Calculated properties

Bi1 Cu1(11-20) slab (#194), 4.3 Å thick layer by PET-OMAD-S (machine-learned potential) => surface energy 0.60 J/m²
Al3 Rh1 (#221) by WC => density of states within about 0.4 eV of the Fermi level 0.308 states/eV per atom
WSSe (Cm), sheet, 1 layer by PBE+D3(BJ) => cleavage energy 0.55 J/m²
HfNbS4 (P2/m) by MACE-MPA-0 (machine-learned potential) (remark: doubtful: it includes the strain energy of another functional's geometry) => energy of formation -1.22 eV per atom
Hf3 S16 Sn1 Zr4 (#12) by PET-MAD-S 1.6+D3(BJ) (machine-learned potential) => shear modulus (Hill average) 23.35 GPa, Young's modulus (Hill average) 57.74 GPa, highest zone-centre vibration of the computed cell 330.9 cm⁻¹, energy of mixing from HfZrS4 and SnZrS4 in the P2/m structure 2.218 meV/atom, Poisson's ratio (Hill average) 0.236
In1 N4 Sc2 Y1 (#12) by PBEsol (remark: without LO-TO splitting) => top optical phonon 594 cm⁻¹
GeSi2 (P-3m1), As substituting for Si (next to 1 Ge and 3 Si), under -1.2% of biaxial strain in the (0001) plane ({111} on the underlying cubic axes), 1 in 36 by PBEsol => calculated gap between filled and empty levels 0.000 eV
rock-salt magnesium sulfide(110) slab, 5.5 Å thick layer by PBE+D3(BJ) => ionization potential 4.75 eV
CuPt-ordered GaP0.5As0.5(11-20) slab (#160), 3.9 Å thick layer by PBE+D3(BJ) => electron affinity 3.68 eV
cadmium iodide (#160), two-dimensional crystal, number of layers: 3 by LDA => ionization potential 6.42 eV
Au1 Cu1 Sn2 (#146), neutral Cu vacancy (VCu) (site 2 of 3), supercell size: 24 atoms by PBE => density of states within about 0.4 eV of the Fermi level 0.385 states/eV per atom
Ga1 In2 Sb3 (#8), Ge dopant on a Ga site (GeGa), substitution level 1/5 by PBEsol => calculated gap between filled and empty levels 0.000 eV